Computed values

LDA run on ordered GaTe0.5Se0.5 in R3m, no. 160, free-standing 2D crystal, 2 layers thick (remark: doubtful) finished: VBM depth below vacuum = 4.95 eV
r2SCAN+D3(BJ) run on NbW3Se8 in Pmm2, no. 25 finished: average volume per atom = 20.8 Å3/atom
PET-OMat-S+D3(BJ) (machine-learned potential) run on WMo2Si6 in C222, no. 21 finished: lowest zone-centre optic mode frequency (negative when imaginary) = 163.3 cm-1
PBE+D3(BJ) run on Ge3H, free-standing 2D crystal, outermost H replaced by Br finished: VBM depth below vacuum = 5.46 eV